Within HSEsol, neutral In(Se) in a sheet of ordered InSe0.5S0.5 (36-atom cell) (remark: doubtful: differences from other cells or methods may come from unequal k-meshes, smearings or other settings) is found to have a net spin magnetic moment per cell of 1 Bohr magnetons and a maximum site-projected spin moment of 0.086 Bohr magnetons.